Calculated properties

Ge₂Zn₃As₂O₂ [I4/mmm, tetragonal]; GGA-PBEsol; density of states within about 0.2 eV of the Fermi energy 0.073 states/eV per atom
Mg₆CuSn [Amm2, orthorhombic], +3% (001) biaxial strain; PBE+D3(BJ); density of states within about 0.2 eV of the Fermi energy 0.356 states/eV per atom